WTe2Cl4 (space group Cm, no. 8) / HSE06 / calculated band gap 1.03 eV
PtMg6O8 (space group Fm-3m, no. 225) / HSE06 / calculated band gap 4.42 eV
SrSb2 (space group P2_1/m, no. 11) / r2SCAN+rVV10 / calculated band gap 0.00 eV
NbOTe (space group Pmmn, no. 59) / r2SCAN+rVV10 / calculated band gap 0.00 eV
Ba2Rb2O3 (space group C2/m, no. 12) / GW (G₀W₀@HSE06) / calculated band gap 2.90 eV
2H-tungsten(IV) selenide / DD-r2SCANH with spin-orbit coupling / calculated band gap 1.46 eV; vs experiment: band gap = 1.2 eV (2H, bulk, indirect)
NbAg2CsO4 (space group I-42m, no. 121) / HSE06 / calculated band gap 2.87 eV
CuAu-ordered copper indium disulfide (space group P-4m2, no. 115) / r2SCAN+rVV10 / calculated band gap 0.33 eV; vs experiment: CuInS2 (I-42d): band gap = 1.57 eV
P2BrCl7 (space group P21) / r2SCAN+rVV10 / calculated band gap 2.50 eV
MgYNaSe3 (space group R3m, no. 160) / HSE06 / calculated band gap 2.91 eV
CoTcReP (space group I-4, no. 82) / r2SCAN / calculated band gap 0.00 eV
Bi2Ni (space group P2_1/m, no. 11) / r2SCAN+rVV10 / calculated band gap 0.00 eV
GaAcO3 (space group R-3c, no. 167) / HSE06 / calculated band gap 4.90 eV
Te2O2F4 (space group P21/c) / HSE06 / calculated band gap 5.08 eV
perovskite rubidium copper trifluoride (space group I4/mcm, no. 140) / HSE06 / calculated band gap 4.63 eV
LiSi2Sb3 (space group Imm2) / HSEsol / calculated band gap 0.00 eV